Calculations on BS (space group P-3m1, #164) with DFT-LDA yield a volume of 13.5 Å³ per atom.

With BEEF-vdW, we obtain for GaSb (space group R-3m) (-1% uniaxial strain along [0001]) a volume of 30.8 Å³ per atom.